Computed values

Calculations on CoNi2In4 (R-3m) with DFT (r2SCAN) yield a density of 8.018 g/cm³, a mean distance to the nearest neighbour of 2.534 Å, a lattice constant a of 4.282 Å, a lattice constant c of 24.87 Å and a mean distance from the In site to its first shell of neighbours of 2.785 Å.
Calculations on HgZn4As3 (R-3m) with DFT (PBEsol) yield a density of 7.160 g/cm³, a mean distance to the nearest neighbour of 2.562 Å, a lattice constant a of 4.088 Å, a lattice constant c of 33.02 Å and a mean distance from the Hg site to its 6 nearest neighbours of 3.043 Å.
Calculations on ordered BaCl1.5Br0.5 (P-3m1, No. 164) with hybrid DFT (HSE06) yield a density of 4.176 g/cm³, a mean distance to the nearest neighbour of 3.217 Å, a lattice constant a of 5.267 Å and a mean distance from the Cl site to its first shell of neighbours of 3.341 Å.
With DFT (PBEsol), we obtain for CoNi5 (Cmmm, No. 65) a density of 9.404 g/cm³, a mean distance to the nearest neighbour of 2.437 Å, a lattice constant a of 3.459 Å, a lattice constant b of 10.39 Å, a lattice constant c of 3.465 Å and a mean distance from the Ni site to its 12 nearest neighbours of 2.449 Å.
With DFT (PBEsol), we obtain for Fe4Ni8In3Ga (Pm-3m, No. 221) a density of 9.156 g/cm³, a mean distance to the nearest neighbour of 2.476 Å, a lattice constant a of 5.856 Å and a mean distance from the Ni site to its 14 nearest neighbours of 2.705 Å.
With hybrid DFT (HSE06), we obtain for Cs2CdSnTeSe3 (Cm, No. 8) a density of 4.918 g/cm³, a mean distance to the nearest neighbour of 2.876 Å, a lattice constant a of 7.306 Å, a lattice constant b of 12.90 Å, a lattice constant c of 7.169 Å and a β of the conventional cell of 120.5 °.
With DFT (PBEsol), we obtain for Mg2Fe3In (R-3m) a density of 5.892 g/cm³, a mean distance to the nearest neighbour of 2.642 Å, a lattice constant a of 4.955 Å, a lattice constant c of 13.16 Å and a mean distance from the In site to its 6 nearest neighbours of 2.619 Å.
With DFT (r2SCAN), we obtain for Ba2Pt3CuSn4 (P-4m2, No. 115) a density of 9.638 g/cm³, a mean distance to the nearest neighbour of 2.875 Å, a lattice constant a of 4.751 Å, a lattice constant c of 10.68 Å and a mean distance from the Cu site to its 4 nearest neighbours of 2.698 Å.